Calculated properties

Within r2SCAN, tetragonal Ti$_{4}$Co$_{4}$Ge$_{7}$ in I4/mmm is found to have a magnetization M of 0.00 μ_B/atom. trigonal Co$_{2}$Ga$_{2}$Ge(10-10) in P-3m1 (no spin) was studied in r2SCAN, where its surface energy equals 1.54 J m-2. orthorhombic Pb$_{24}$O$_{23}$Se in Amm2 was studied in HSE06+D3, where its calculated E$_{g}$^SOC equals 1.85 eV, its theoretical density equals 9.45 g/cm^3 and its formation energy ΔE$_{cp}$ relative to the most competing phases equals 35 meV atom⁻¹. orthorhombic Pd$_{4}$Cu$_{3}$Sb(100) in Pmma was studied in r2SCAN, where its energy of adsorption of OH (r²SCAN meta-GGA) equals -0.22 eV, its energy of adsorption of OOH (r²SCAN meta-GGA) equals 3.32 eV and its OH adsorption energy minus OOH adsorption energy with the r2SCAN meta-GGA functional equals -3.547 eV. Within r2SCAN, Ta5Rh in C2/m is found to have a shear modulus G of 87 GPa and a modulus of elasticity in tension of 231 GPa. triclinic Sr$_{12}$Co$_{10}$O$_{27}$ in P1 was studied in r2SCAN, where its formation enthalpy equals -2.21 eV/atom. Within r2SCAN, rhombohedral Fe$_{3}$NiSi in R3m is found to have a largest atomic magnetic moment of 2.79 Bohr magnetons, a magnetization of 1.69 T, an abs((N_↑ − N_↓)/(N_↑ + N_↓)) at E$_{F}$ of 50 % and an energetic preference for ferromagnetism over the lowest-lying alternative ordering of 53 meV per magnetic atom. A N interstitial defect (N$_\text{i}$) in hexagonal V$_{2}$GaC in P6$_{3}$/mmc was studied in r2SCAN, where its E$_{bind}$ (single N interstitial) equals -0.22 eV, its V(host + one N atom) − V(host) equals 6.2 Å3 and its net cell magnetic moment change ΔM for one added N atom equals 0.00 Bohr magnetons.